Calculations on an O atom (in C3H9HfO3; bonded to C and Hf; accepting an H bond from O; one of 3 alike) of the adsorbed product of the step O-H* + Hf(OMe)4 → O-Hf(OMe)3* + MeOH on α-cristobalite SiO2(101) surface with 4.9 single silanol groups per nm² (coverage 0.61 per nm²) with PBEsol ΔSCF on r2SCAN+rVV10 geometries (remark: its lab check passed, but had no case like this; the product may have lower forms) yield an O 1s binding energy (referenced to the vacuum level of the adsorbate-free surface, calibrated to one measured line) of 537.33 eV and a XPS chemical shift of O 1s from the substrate component of -0.61 eV.

Calculations on an O atom (bonded to Mo, and to Hf of the surface) of intact adsorbed MoO2Cl2 on pristine monoclinic HfO2(-111) (coverage 0.76 per nm²) with PBEsol ΔSCF on r2SCAN+rVV10 geometries (remark: its lab check passed, but had no case like this) yield an O 1s binding energy (referenced to the vacuum level of the adsorbate-free surface, calibrated to one measured line) of 536.14 eV and a XPS chemical shift of O 1s from the substrate component of 0.49 eV.

Calculations on a surface O atom (bonded to 3 Al, and to Si of the adsorbate; 0.1 Å below the adsorbate-free surface's top heavy atom; one of 3 alike) beside reacted SiH2 (split into Si (on O) and 2 × H (on Al)) on bare (0001) surface of α-Al2O3 (coverage 0.73 per nm²) with r2SCAN ΔSCF on r2SCAN+rVV10 geometries (remark: its lab check passed, but had no case like this; other products may be lower) yield an O 1s binding energy (referenced to the vacuum level of the adsorbate-free surface, calibrated to one measured line) of 536.25 eV, a XPS chemical shift of O 1s from the substrate component of 0.91 eV, an O 1s initial-state shift vs. the substrate line of 0.90 eV and a screening component of the substrate-referenced oxygen 1s binding-energy shift of 0.01 eV.